{"formula": "α-cristobalite SiO2(101) terminated by 4.9 non-geminal single silanol groups per nm²", "case": "reaction O-Co(C5H5)* + NH3 → O-Co(NH2)* + CpH (co-reactant's ligand exchange; following O-H* + CoCp2 → O-Co(C5H5)* + CpH; the grafted Co is bonded to one O and one OH of the surface), 1.63 nm² surface cell", "xc": "RPBE//r2SCAN+rVV10", "remark": "not checked against measurements; its electronic state is in doubt; the reference surface isn't in its lowest form", "adsorption energy before reaction (negative if bound) [eV]": -0.99, "reaction energy (from the separated reactants to the separated products) [eV]": 0.82, "reaction energy (from the separated reactants to the separated products, at the best site found) [eV]": 0.73, "reaction energy (from the separated reactants to the adsorbed products, before desorption) [eV]": 0.34}